Computed values

- beta-gallium(III) oxide, O–O defect pair (O$_{i}$–O$_{i}$), charge -1, spin 1/2, about Ci symmetry, nucleus: Ga with 4 O at 1.84 to 1.88 Å, 2.48 Å from the atom with the most spin, mean of 2 alike: DD-PBE0 on HSE06 geometries (remark: this charge is never the stable one) nuclear quadrupole coupling constant (NQCC) of gallium-69 -14.3 MHz, net spin within the atom's Voronoi cell 0.000 electrons